With r2SCAN, we obtain for VFe$_{3}$ (Fm$\bar{3}$m) a V/N of 12.1 Å3/atom. With r2SCAN+U, we obtain for Sn$_{2}$MoO$_{6}$ (P321) a V/N of 11.8 Å3/atom. With r2SCAN+rVV10, we obtain for Ba$_{3}$Ca$_{2}$As$_{4}$ (C2/m) a V/N of 32.3 Å3/atom. With r2SCAN, we obtain for BaPd2Si2 (C2/c) a V/N of 21.6 Å3/atom.